Simulation summary

With rev-vdW-DF2, we obtain for an ordered monolayer of the phosphonic acid C12H11O3P (R-PO(OH)2 → RPO3H* + ½ H2, R = biphenyl-4-yl) on unmodified aluminum (111) (Γ = 4.15 molecules nm⁻², 2/cell) (remark: not checked against measurements) a Φ_bare of 4.24 eV.
Calculations on an ordered monolayer of the carboxylic acid C11H5F17O2 (R-COOH → RCOO* + ½ H2, R = 1H,1H,2H,2H-perfluorodecyl) on unmodified copper (110) (Γ = 2.79 molecules nm⁻², 1/cell) with r²SCAN+rVV10 on rev-vdW-DF2 geometries (remark: not checked against measurements) yield a Φ_bare of 4.56 eV.